| Formula | Case | Theory | Remark | Result |
|---|---|---|---|---|
| C on the O site near the a-SiO2/a-InGaZnO4 heterointerface (interface model 2) | 3.4 Å from interface 2 on the amorphous InGaZnO4 side | TASK | one site in one model; a metastable level in HSE06; includes a wider rearrangement of the stack; the same calculation in HSE06 missed its lab check | +3/+2 trap level above the valence band edge of amorphous InGaZnO4 1.37 eV; 0/-1 trap level above the valence band edge of amorphous InGaZnO4 1.24 eV |
| V_O+NH near the interface of amorphous Al2O3 on amorphous InGaZnO4 | 6.4 Å from interface 1 on the amorphous InGaZnO4 side | TASK | one site in one model; a metastable level in HSE06; the glass itself may hold the carrier; the passivant doesn't stay bonded at the defect; includes a wider rearrangement of the stack; an unsure charge correction; its depth differs with its charge; the same calculation in HSE06 missed its lab check | +5/+4 trap level above the valence band edge of amorphous InGaZnO4 0.15 eV; +2/+1 trap level above the valence band edge of amorphous InGaZnO4 0.63 eV |
| interstitial oxygen near the interface between amorphous HfO2 and the underlying amorphous InGaZnO4 | 0.7 Å into amorphous InGaZnO4 from interface 2, bonded to 1 Hf + 1 In + 1 O at charge +1 and to 2 Hf + 1 In at charge -2 | HSE06 hybrid DFT | one site in one model; a metastable level; the glass itself may hold the carrier; the defect moves or rebonds away from this site; this method missed its lab check | -1/-2 trap level above the valence band edge of amorphous InGaZnO4 2.17 eV; E_C − E_t (-1/-2, a-InGaZnO4) 0.46 eV; -1/-2 trap level above the valence band edge of amorphous HfO2 1.63 eV; E_C − E_t (-1/-2, a-HfO2) 3.92 eV |